{"compound": "Al2CoLa5", "space_group": "Pbam", "method": "DFT (r2SCAN)", "magnetic moment [μ_B/atom]": 0.00}
{"compound": "AmNaS2", "space_group": "R-3m", "method": "hybrid DFT (HSE06)", "calculated direct band gap [eV]": 2.13}
{"compound": "Ni12VGe3", "space_group": "P4/mmm", "method": "DFT (r2SCAN)", "⟨q_Bader⟩(V) [e]": 1.17, "⟨q_Bader⟩(Ni) [e]": -0.15, "⟨q_Bader⟩(Ge) [e]": 0.20}
{"compound": "HgAsP", "space_group": "Cm", "method": "r2SCAN+rVV10", "intraband plasma frequency [eV]": 2.51, "root-mean-square Fermi velocity [×10⁵ m/s]": 5.84, "λ × ρ0 [×10⁻¹⁶ Ω m²]": 49.3, "minimum plasma energy ħω_p [eV]": 1.93, "largest intraband plasma frequency [eV]": 3.37, "product of bulk resistivity and mean free path (ρ0λ) along the optimal axis [×10⁻¹⁶ Ω m²]": 30.1}
{"compound": "Pd2HfSc", "space_group": "P4/mmm", "method": "DFT (r2SCAN)", "NN Hf–Pd separation [Å]": 2.86, "NN Sc–Pd separation [Å]": 2.86}
{"compound": "TiTaMo4", "space_group": "Cmmm", "method": "DFT (r2SCAN)", "zz component of the Ti electric-field-gradient tensor in its principal axis system [×10²¹ V/m²]": 0.57, "asymmetry parameter of the electric field gradient at Ti": 0.53, "Ti quadrupolar coupling constant CQ (absolute value) [MHz]": 3.38, "highest-frequency Ti NQR line [MHz]": 0.704}
{"compound": "ZnPdSc", "space_group": "P-62m", "method": "DFT (r2SCAN)", "absorptive part of the interband relative permittivity at 0.5 eV": 113, "absorptive part of the interband relative permittivity at 0.75 eV": 61, "absorptive part of the interband relative permittivity at 1 eV": 35, "absorptive part of the interband relative permittivity at 1.25 eV": 24, "absorptive part of the interband relative permittivity at 1.5 eV": 19, "absorptive part of the interband relative permittivity at 2 eV": 17}
{"compound": "CuErBaSe3", "space_group": "Cmcm", "method": "hybrid DFT (HSE06)", "remark": "4f levels left out", "calculated direct band gap [eV]": 2.05}